| formula | symmetry | theory | remark | total magnetic moment per atom [Bohr magnetons per atom] |
|---|---|---|---|---|
| monoclinic strontium tungstate | P21/c, #14 | r²SCAN+rVV10 | - | 0.00 |
| Y2Cu8InSn | P-4m2 | DFT (r2SCAN) | - | 0.00 |
| hexagonal Mo3OsIr3 | P63/m, #176 | r²SCAN+rVV10 | - | 0.00 |
| trigonal MoHg7P13 | P-3, #147 | r²SCAN+rVV10 | the magnetic order is undecided | 0.00 |
| monoclinic potassium trivanadate | P21/m, #11 | r²SCAN+rVV10 | - | 0.00 |
| orthorhombic ruthenium sesquisilicide | - | r²SCAN+rVV10 | - | 0.00 |
| monoclinic Bi3Sb2Te2 | C2/m, #12 | r²SCAN+rVV10 | - | 0.00 |
| cubic ZrRe12Tc12Ge4 | I-43m, #217 | DFT (r2SCAN) | - | 0.00 |